Within PBE+D3(BJ), TlGaSeTe (P-6m2) (+1.5% biaxial strain in the (0001) plane) is found to have a V/N of 30.7 Å^3/atom.
Zr$_2$SrBaO$_6$ (Pmm2) was studied in DFT-PBE, where its average electron effective mass equals 0.50 m₀.